DFT results

Task: estimate the HSE06 result for a (010)-oriented surface of Pd2Ta in Immm, No. 71 (9.6 Å thick film).
Answer: calculated band gap 0.00 eV

Q: What does HSE06 give for ordered Sn1.5Ge1.5Cl8 in P1, No. 1?
A: The calculated band gap is 2.50 eV.

Task: estimate the PBEsol result for Sn2Ag2Au3 in C2/m, No. 12.
Answer: calculated band gap 0.00 eV

Task: estimate the LDA result for a 2D sheet of ZrHfSSe3 in Cm, No. 8 (1-layer-thick film).
Answer: calculated band gap 0.45 eV

Q: What does MS-PBEl give for a (110)-oriented surface of Pd4SiP in I4_1/amd, No. 141 (8.0 Å thick film)?
A: The calculated band gap is 0.00 eV.

Task: estimate the r2SCAN-L result for a slab cut parallel to the (0001) plane of Zn6CuZr2 (around 11 Å in thickness, indices relative to the ordered structure's axes, outermost Zn exchanged for Hg).
Answer: calculated band gap 0.00 eV

Q: What does HSE03 give for IrLaMgSi2 in I-4m2, No. 119?
A: The calculated band gap is 0.00 eV.

Q: What does HSE12s give for Ga4AlSb3Se3 in Pmm2, No. 25?
A: The calculated band gap is 1.08 eV.